{"formula": "Hf4NbMoN6", "sg": "Amm2", "xc": "r2SCAN meta-GGA", "average volume per atom [Å³ per atom]": 11.2}